First-principles data

[LAK on r²SCAN geometries] amorphous multicomponent oxide with In, Ga and Zn cations in a mole ratio of 1:3:6, Ga atom (neighbours O at 1.81, 1.85, 1.90 and 1.92 Å; nearest metal In at 2.91 Å; 2.73 Å from the defect) at interstitial H (charge 0; as H on metal; nearest metals Zn at 1.8 Å, Zn at 2.4 Å, Ga at 2.7 Å, Ga at 2.8 Å and In at 3.3 Å) (remark: a learned potential made the glass; the structure isn't a minimum in HSE06; this form is never the stable one in HSE06): net s spin on the atom (in its PAW sphere) = -0.002 electrons, net p spin on the atom (in its PAW sphere) = -0.003 electrons, net d spin on the atom (in its PAW sphere) = -0.001 electrons
[HSE06+rVV10 on r²SCAN+rVV10 geometries] one Al atom on free-standing monolayer 1H-MoS2 with Nb in place of one Mo (remark: not checked against measurements): barrier to pass through the sheet from where it lands = 4.72 eV
[LAK on r²SCAN geometries] amorphous multicomponent oxide with In, Ga and Zn cations in a mole ratio of 2:3:1, Ga atom (neighbours O at 1.87, 1.89, 1.92 and 2.00 Å; H at 1.68 Å; nearest metal Ga at 2.94 Å; 1.68 Å from the defect) at an O vacancy holding two H (charge +2; as one H on metal and a hydroxyl; the missing O was bonded to 1 In and 2 Ga; nearest metals Ga at 2.0 Å, In at 2.0 Å, Ga at 2.5 Å, Zn at 3.5 Å and Ga at 3.5 Å) (remark: such values missed their lab check; a learned potential made the glass): quadrupole coupling C_Q of ⁷¹Ga = 16.0 MHz, field-gradient asymmetry η = 0.53
[PBE0-D3(BJ)//ωB97X-D3(BJ)] the gas-phase dissociation TiF2Cl → TiFCl + F (remark: not checked against measurements): bond dissociation energy at 0 K = 6.12 eV
[HSE06 hybrid DFT] alpha-As₂Te₃, Y replacing As, at the 4i position with 3 Te nearest neighbours at 2.67 Å on average (remark: a lower state may be missing; this method missed its lab check): only stable charge = 0.00 e
[RPBE//r²SCAN+rVV10] otherwise H-passivated GaN(0001) slab with the 2×2 N-adatom structure, reaction Cl* + H* → HCl(g) (recombinative desorption) at an adatom and the nearest rest atom (N-H and Ga-Cl), in-plane supercell area 1.05 nm² (remark: r2SCAN+rVV10 missed its lab check on barriers; no saddle was found): activation barrier = 3.74 eV
[HISS] bixbyite In₂O₃ (space group Ia3̄, #206), Cu replacing In, at the In site with 6 O neighbors (average distance 2.18 Å), spin moment 2 μB in the 0 charge state and 1 μB in the -1 charge state, with the -1 charge state in a metastable structure (remark: such values missed their lab check): vertical emission energy if radiative (electron capture at charge 0) = 0.64 eV, vertical photoionization energy (electron release from charge -1) = 2.78 eV
[HSE06 hybrid DFT] L12 AlZr₃ (remark: not checked against measurements): ballistic conductance per area (across the (001) plane) = 0.515 ×10¹⁵ S/m², ballistic conductance per area (across the (110) plane) = 0.513 ×10¹⁵ S/m², ballistic conductance per area (across the (111) plane) = 0.497 ×10¹⁵ S/m², ballistic conductance per area (mean over all planes) = 0.512 ×10¹⁵ S/m²
[rev-vdW-DF2//r²SCAN+rVV10] Si(111) with a single hydrogen atom chemisorbed on each first-layer silicon atom, etch step (*Si)3SiBr + Br2(g) → (*Si)2SiBr2 + *SiBr (Br2 breaking the Si-Si back bond), A_cell = 1.15 nm² (remark: r2SCAN+rVV10 missed its lab check on barriers; a lower path may exist): activation barrier (from the adsorbed state) = 1.32 eV, transition-state energy (relative to the separated reactants) = 0.97 eV, reverse barrier (from an intermediate) = 0.25 eV, overall barrier (largest rise from any state to a later one) = 1.32 eV
[r2SCAN meta-GGA] amorphous Al₂O₃ capacitor with Mo(110) electrodes and 6.2 excess O atoms per nm², O atom (bonded to 1 Al at 1.83 Å and 4 Mo at 2.21 to 2.54 Å; 1.2 Å outside the electrode's outer plane) in a stack (remark: one small model of the interface; the stack has a lower, rebuilt form): Bader charge of O (ground state) = -1.41 e
[r²SCAN+rVV10] antipolar o-HfO₂ (Pbca) containing 6.25% Al and 3.12% Si on a cation basis plus compensating V_O on 1.56% of the O sublattice, relaxed lattice parameters and positions (zero stress), one Hf₂₉Al₂SiO₆₃ SQS, no configurational averaging: mean Bader charge of Al = 2.60 e, mean Bader charge of Hf = 2.73 e, mean Bader charge of Si = 3.30 e, mean Bader charge of O = -1.39 e
[HSE06 on r²SCAN geometries] amorphous multicomponent oxide with In, Ga and Zn cations in a mole ratio of 5:1:3, O atom (bonded to 2 In and 1 Zn; 3.32 Å from the defect) at an O vacancy (charge +2; the missing O was bonded to 1 Ga and 2 Zn; nearest metals Zn at 2.4 Å, Ga at 2.5 Å, Zn at 2.7 Å, Zn at 3.0 Å and Zn at 3.4 Å) (remark: such values missed their lab check; a learned potential made the glass; includes a lasting rearrangement of the glass): quadrupole coupling C_Q of ¹⁷O = 5.76 MHz